DFT results

SrCuBi in R3m, Ag substituting for Cu (7-fold site), 1 in 8 by mBEEF (remark: doubtful: it includes the strain energy of another functional's geometry) → ΔE$_{sub}$ -0.18 eV